Calculated properties

When a (11-20) slab of hexagonal Ti2VC (P63/mmc) (5.9 Å film) is calculated with HSEsol, the density of states within about 0.2 eV of the Fermi level is 0.363 states/eV per atom.
When a 2D form of AlSe is calculated with r2SCAN meta-GGA, the ionization energy is 5.5 eV.
We ran DFT (PBEsol) on Ti_Zn (site 4 of 4) in 8H-ZnS (1 in 24) (remark: doubtful) and found that its calculated widest gap near the Fermi level is 1.768 eV. In the lab, undoped ZnS (8H, P63mc) shows a band gap of 3.83 eV.
When trigonal Nb4W2Mo3 (P-3m1) is calculated with optB88-vdW (remark: doubtful: the average over energy may be far from the value at the Fermi level itself, and can even change the other way), the density of states within about 0.4 eV of the Fermi level is 0.573 states/eV per atom.